crystal  symmetry  system  method  remark  result
diamond cubic Si  Fd-3m  In on Si's site next to Pt on Si's site, charge -1, atom: Si with 3 Si at 2.31 to 2.35 Å and 1 Pt at 2.32 Å, 2.3 Å from the defect  HSE06 ΔSCF on r2SCAN geometries  such values missed their lab check; one k-point can split like atoms by about 0.3 eV; the frozen core may make Si's shifts 10 to 20% too large  Si 2p core-level shift (CLS) referenced to the ideal bulk crystal -0.96 eV
polar orthorhombic HfO₂ (space group Pca2_1) with 3.12% of the cations replaced by La and 3.12% by Nb  -  zero stress, single Hf₃₀LaNbO₆₄ SQS, single domain, axis 1 ∥ long axis, axis 3 ∥ P (fluorite reference)  r²SCAN  not checked against measurements  elastic tensor component C44 93 GPa; elastic tensor component C55 87 GPa; elastic tensor component C66 129 GPa
Ru (0001), bare  -  reaction HfCp(NMe2)3 → C11H22HfN3* + H* (by C-H scission; HfCp(NMe2)3 = (cyclopentadienyl)tris(dimethylamido)hafnium) at a full inhibitor layer of isopropanol (bound by iPrOH → C3H7O* + ½ H2; 3.8 per nm²), simulation cell cross-section 1.57 nm²  r2SCAN+rVV10  not checked against measurements; the inhibitors move aside, over an unknown barrier  saddle-point energy relative to the isolated reactants 0.34 eV; energy barrier with respect to the adsorbed state 1.01 eV; shift of the transition-state energy by the inhibitor, inhibited less uninhibited surface, each at its best site 3.40 eV; ΔE_rxn (separated reactants → adsorbed products) -0.39 eV
AlN  -  substitutional germanium impurity at the nitrogen site, charge 0, spin 1/2, about C1 symmetry, nucleus: Al with 3 N at 1.87 to 1.89 Å and 1 Ge at 2.24 Å, 2.24 Å from the atom with the most spin  r2SCAN on HSE06 geometries  -  ²⁷Al quadrupolar coupling constant 1.84 MHz; atomic spin population (Voronoi partitioning) 0.017 electrons
reaction AlH(EtCp)* → Al(EtCp)* + H* on Al/Ir-terminated IrAl(110)  -  -  harmonic transition-state theory on r2SCAN+rVV10//rev-vdW-DF2  the same calculation in rev-vdW-DF2 missed its lab check on barriers; DFT didn't follow the whole path  log10(k_f/s⁻¹) at 200 °C 5.8; log10(k_f/s⁻¹) at 300 °C 7.0; log10(k_f/s⁻¹) at 400 °C 7.9; log10 k_b (s⁻¹ per site, unit coverages) at 300 °C 0.8
BN  F-43m  interstitial B, charge 0, spin 1/2, about C2v symmetry, nucleus: B with 4 N at 1.54 to 1.58 Å, 2.43 Å from the atom with the most spin, mean of 2 alike  r2SCAN on HSE06 geometries  -  nuclear quadrupole coupling constant of ¹¹B -0.25 MHz; atomic spin population (Voronoi partitioning) 0.001 electrons
a-Al₂O₃ slab with 7.2 surface OH per nm²  -  MoF6 adsorbed on a full inhibitor layer of (dimethylamino)trimethylsilane (bound by SiMe3(NMe2) + H* → SiC3H9* + C2H7N; 2.7 per nm²), cell footprint 1.11 nm², gas pressure set to 10 Pa  transition-state theory on optB88-vdW//r2SCAN+rVV10  not checked against measurements; one patch of a glass that a learned potential made; the slab has a lower form; with estimated vibrations  log10 of the equilibrium fractional coverage of the molecular (non-dissociated) precursor state at 400 °C, ignoring its reactions -7.5
aqueous [Ru(C6H15NO3)(H2O)3]³⁺  -  octahedral, doublet, ligand bound by 2 alcohol OH and 1 amine N, protonated at alcohol O and coordinated alcohol O ×2; ligand, in any protonation state: triethanolamine  B3LYP-D4/C-PCM with no outer waters  -  shortest bond length from Ru to the ligand's alcohol OH 2.002 Å; longest bond length from Ru to the ligand's alcohol OH 2.017 Å; d(Ru–N_amine) 2.136 angstrom; d_min(Ru–OH2) 2.052 angstrom; max. ruthenium–water bond length r(Ru–O_w) 2.137 angstrom
ZnSe  -  substitutional tantalum impurity at the zinc site  r2SCAN with HSE06 band edges  spin-orbit coupling matters here, and is left out; less sure for a partly filled d or f shell; an unsure finite-size correction; the host's gap may be too narrow  (3+/2+) defect level above the top of the valence band 0.48 eV; (3+/2+) defect level below the bottom of the conduction band 1.94 eV
the reaction SiHOC(CH3)(CHC(CH3)(O))* → SiOC(CH3)(CHC(CH3)(O))* + H* on Ni(111)  -  -  r2SCAN+rVV10//rev-vdW-DF2  the same calculation in rev-vdW-DF2 missed its lab check  E_TS − E_IS, with the adsorbed reactant as initial state 0.55 eV
amorphous InGaZnO4  -  Zn atom (bonded to 4 O; 3.92 Å from the defect) at an O vacancy holding one H (charge -1; as H on metal; the missing O was bonded to 1 In, 1 Ga and 1 Zn; nearest metals Zn at 2.0 Å, In at 2.1 Å, Ga at 2.2 Å, Ga at 2.6 Å and Ga at 2.9 Å)  HSE06 on r2SCAN geometries  such values missed their lab check; a learned potential made the glass; it may ionize in a larger cell; metals trap two of the electrons, and in HSE06 such forms are almost never as stable as charge +1  zinc-67 quadrupolar coupling C_Q -21.3 MHz
CHOH(ads) → CH(ads) + OH(ads) on Ir(211)  -  -  RPBE//rev-vdW-DF2  -  E_TS − E_IS, with the adsorbed reactant as initial state 1.06 eV